{"compound": "atomic nitrogen incorporated interstitially just below the (10-11)-oriented Ru surface", "system": "adsorbate density 10.6 N nm⁻² (7/cell), lowest-energy position of the weakest-bound atom for depths from 2.15 to 4.3 Å, remaining adsorbates on the surface", "method": "rev-vdW-DF2", "lowest of the three N normal-mode frequencies in a rigid host [1/cm]": 430, "N vibrational frequency (second highest of three modes, frozen lattice) [1/cm]": 514, "N vibrational frequency (highest of three modes, frozen lattice) [1/cm]": 530}